{"compound": "C6H4Br2S", "space_group": "P2_1/c", "system": "pressurized to 1.5 GPa", "method": "LDA", "reciprocal of the direction-averaged inverse hole effective mass [m₀]": 1.938}
{"compound": "chalcopyrite zinc silicon phosphide", "space_group": "I-42d", "system": "biaxially strained by +1.6% in the (001) plane, cell otherwise fixed", "method": "mBJ", "reciprocal of the direction-averaged inverse hole effective mass [m₀]": 0.377, "measured": "unstrained ZnSiP2 (I-42d): hole mass = 0.4 m_e (300 K, Hall effect)"}